First-principles data

Crystal & Space group & System & Method & Remark & Result \\
\hline
Sc$_5$GeTe$_5$ & C2/m, No. 12 & (100) surface plane, t$_{film}$ = 12.1 Å & SG4 & - & D(E) averaged from about 0.2 eV below to about 0.2 eV above E$_F$ 0.400 states/eV per atom \\
NbAgRb$_2$S$_4$ & - & film, in (010) orientation,, thickness ≈ 14 Å, Se substituted for the outermost S & HISS+SOC & - & electron affinity (EA) 3.0 eV \\
Hf$_4$C$_3$N & P4/mmm, No. 123 & - & DFT (PBEsol) & - & single-crystal elastic constant C33 550.3 GPa; single-crystal elastic constant C44 187.8 GPa; Poisson's ratio (Voigt–Reuss–Hill average) 0.191; longitudinal sound velocity v$_l$ (polycrystalline) 6.319 km/s; polycrystalline shear wave velocity 3.908 km/s; Debye temperature from elastic wave velocities 559.9 K \\
HfSeTe & Cm, No. 8 & Va$_{Hf}^{×}$ (next to 4 Se and 2 Te), 27 atoms/cell & optB88-vdW & - & D(E) averaged from about 0.4 eV below to about 0.4 eV above E$_F$ 0.412 states/eV per atom \\
AlAgMg$_2$S$_4$ & I$\bar{4}$2m, No. 121 & (100) surface plane, t$_{film}$ = 14.2 Å & HSE12s & - & valence band maximum below the vacuum level 7.0 eV \\
Cd$_6$TeSe$_5$ & P1, No. 1 & - & bond-order (force field) & - & cell volume per atom 26 Å^3/atom \\
AuNa$_3$O$_2$ & P4$_2$/mnm, No. 136 & (100) surface plane, t$_{film}$ = 4.8 Å & SOGGA & - & valence band maximum below the vacuum level 3.0 eV \\
Rh3Ga & Pm-3m & (111) surface, 13.1 Å film & HSE06 hybrid DFT & - & E$_{vac}$ − E$_F$ 4.9 eV \\
PbMnTeO$_6$ & P312, No. 149 & (11$\bar{2}$0) surface plane, t$_{film}$ = 5.1 Å & HSE06 hybrid DFT & not the ground state & valence band maximum below the vacuum level 7.6 eV \\
Ir$_2$TaTi & P4/mmm, No. 123 & (110) surface plane, t$_{film}$ = 4.1 Å & r2SCAN meta-GGA & - & E$_{vac}$ − E$_F$ 4.4 eV \\
NiPt$_4$Fe$_4$ & I4/mmm, No. 139 & (100) surface plane, t$_{film}$ = 8.1 Å & HISS & - & computed band gap 0.0 eV \\
IrTiP & P31m, No. 157 & S$_{P}$ (9-fold site), 1/9 substitution & WC & doubtful: it includes the strain energy of another functional's geometry & substitution energy E$_{sub}$ 0.8 eV \\
tetragonal PTO & - & H$_{O}$ (1-fold site), 1/18 substitution & r2SCAN meta-GGA & - & unit-cell parameter a 3.912 Å; c 4.142 Å; mean dopant–nearest-neighbour distance 1.941 Å; change in average atomic volume -4.299 % \\
Ca8Mg2Rh & C2/m & (001) surface, 6.7 Å film & HSE06 hybrid DFT & doubtful: it includes the strain energy of another functional's geometry & γ$_{surf}$ 0.5 J/m^2 \\
Zn$_7$Cu$_2$La$_3$ & C2/m, No. 12 & (100) surface plane, t$_{film}$ = 13.2 Å & HSE06 hybrid DFT & - & computed band gap 0.0 eV \\
NiSeS & P2$_1$3, No. 198 & (001) surface plane, t$_{film}$ = 8.5 Å & HISS & doubtful & electron affinity (EA) 4.8 eV \\